Computed values

We ran r2SCAN+SOC on rhombohedral Ta₂NbWC₃ (112̄0) (R3m) (7.7 Å thick film) and found that its density of states N(E) averaged over approximately EF ± 0.2 eV is 0.579 states/eV per atom. When monoclinic TaNbMo₂C₄ (Cm) is calculated with PET-OMAD-S (machine-learned potential), the mixing energy relative to Ta₃NbC₄ and NbMo₃C₄ in the Fmm2 structure is -26.92 meV per atom. We ran HSE06 on monoclinic MnFeS₃ (P2₁/m) and found that its calculated energy band gap is 0.00 eV. We ran r2SCAN on rhombohedral ZnInAsTe (112̄0) (R3m) (10.7 Å thick film) and found that its electron affinity is 4.12 eV. When a neutral V vacancy in VCuAl (I4mm) (27-atom cell, from the pure elements) is calculated with PBEsol, the defect formation energy is 1.82 eV. When orthorhombic Pb₂MgF₆ (Fmmm) is calculated with TPSSh, the calculated energy band gap is 5.64 eV. We ran r2SCAN on a neutral aluminum-site vacancy (4-fold site) in monoclinic In₄Al₂N₅As (Cm) (36-atom simulation cell) and found that its average outward displacement of the defect's nearest neighbors is 0.372 Å and its maximum change in position of a host atom is 0.541 Å. When silicon on the gallium site (site 3 of 4) in monoclinic ordered In₀.₂Ga₀.₈N (Cm) (site fraction 1/12) is calculated with BEEF-vdW (remark: doubtful: it includes the strain energy of another functional's geometry), the energy of substitution is -0.46 eV. When a (101)-oriented film of Mg₂Y₃Sc (~14 Å slab cut parallel to {301} of the tetragonal parent structure, with In occupying the outermost Mg sites) is calculated with PBEsol, the work function Φ is 3.50 eV. We ran vdW-DF2 on the (100) surface of MgHgS2 (Pna21) (10.6 Å film) and found that its VBM depth below vacuum is 6.20 eV. When hexagonal Ni₂Cu₃Al₃ (101̄0) (P6̄2m) (11.2 Å thick film) is calculated with EAM (force field), the surface energy σ is 1.40 J m⁻². When orthorhombic Ir₄Co₃Ru₂ (Imm2) is calculated with HSE06, the density of states N(E) averaged over approximately EF ± 0.4 eV is 0.698 states/eV per atom. When a neutral hafnium-on-niobium antisite in rhombohedral TiHf₂NbC₄ (R3m) (32-atom simulation cell) is calculated with OFR2, the density of states N(E) averaged over approximately EF ± 0.4 eV is 0.208 states/eV per atom. When trigonal ordered Ga₀.₇₅Al₀.₂₅Se (P3m1) is calculated with rVV10, the elastic stiffness constant C13 is 11.77 GPa, the elastic stiffness constant C33 is 38.49 GPa, the elastic stiffness constant C44 is 8.42 GPa and the ν_VRH is 0.266. When monoclinic ordered InP₀.₂₅As₀.₇₅ (010) (Cm) (8.5 Å thick film) is calculated with r2SCAN, the electron affinity is 3.95 eV. When hexagonal cobalt (0001) (P6/mmm) (5.6 Å thick film) is calculated with HISS (remark: doubtful: the cells may be in different spin or electronic states, so their differences needn't come from the stated change), the density of states N(E) averaged over approximately EF ± 0.2 eV is 0.135 states/eV per atom, the spin polarization near the Fermi level is 57.73 % and the largest local magnetic moment (spin contribution) is 2.121 μB. We ran r2SCAN on antimony on the phosphorus site in tetragonal CaNi₄AsP₂ (P4/mmm) (site fraction 1/8) and found that its a is 3.941 Å, its c lattice constant is 7.318 Å, its average distance from the impurity site to the 5 nearest atoms is 2.582 Å and its change in average atomic volume is 3.061 %. When CsRbOsO4 (I-4) is calculated with HSE06, the enthalpy of formation is -1.28 eV per atom. When tetragonal Hf₅CuZn₄ (101) (P4/mmm) (9.5 Å thick film) is calculated with PBEsol, the surface energy σ is 2.16 J m⁻². We ran LDA on rhombohedral CaZn (R3̄m) and found that its density of states N(E) averaged over approximately EF ± 0.2 eV is 0.790 states/eV per atom and its ⟨vF⟩ is 4.638 10⁵ m/s. We ran r2SCAN on cubic YScPd₂ (110) (Fm3̄m) (9.5 Å thick film) and found that its surface energy σ is 1.10 J m⁻². We ran r2SCAN+SOC on cadmium on the calcium site (12-fold site) in trigonal Ca₃Pd₉B₂Ge (P3̄) (site fraction 1/9) (remark: doubtful: it includes the strain energy of another functional's geometry) and found that its energy of substitution is 1.07 eV. We ran LDA on cubic nickel digermanide (Fm3̄m) and found that its density of states N(E) averaged over approximately EF ± 0.4 eV is 0.388 states/eV per atom. When bismuth on the phosphorus site in orthorhombic Nb₅B₂P (Fmmm) (site fraction 1/4) is calculated with r2SCAN, the energy of substitution is 4.41 eV. We ran r2SCAN on monoclinic rubidium tetrabromoaurate (001) (P2₁/c) (17.5 Å thick film) and found that its calculated minimum direct band gap is 1.595 eV. We ran r2SCAN on orthorhombic NaGe₆ (Cmcm) and found that its polycrystalline transverse sound velocity is 2.148 km s⁻¹ and its θD^el is 254.5 K. When a neutral Cu vacancy in TiCu2Al (P63/mmc) (32-atom cell) is calculated with PBEsol, the density of states N(E) averaged over approximately EF ± 0.4 eV is 0.516 states/eV per atom. When the (110) surface of Ir4Ni5 (I4/mmm) (5.5 Å film) is calculated with HSE03, the work function Φ is 5.14 eV. We ran GAM on a two-dimensional crystal of monoclinic Hf₂VSnSe₈ (P2/m) (1L) (remark: not the ground state) and found that its net magnetic moment μ is 0.11 μB per atom. We ran HSE06 on a (110)-oriented film of ErZn (≈7 Å thick, Er → Y substitution at the outermost Er sites) and found that its density of states N(E) averaged over approximately EF ± 0.2 eV is 0.732 states/eV per atom, its spin polarization near the Fermi level is -2.94 % and its largest local magnetic moment (spin contribution) is 3.029 μB. When Ge substituting for Al (next to 6 Al and 8 Ru) in Ru3AuAl4 (Pmmm) (1 in 16) is calculated with r2SCAN+SOC (remark: doubtful: it includes the strain energy of another functional's geometry), the energy of substitution is 1.09 eV. We ran MACE-MPA-0+D3(BJ) (machine-learned potential) on platinum on the aluminum site in chalcopyrite silver aluminum sulfide (site fraction 1/10) and found that its energy of substitution is 3.85 eV.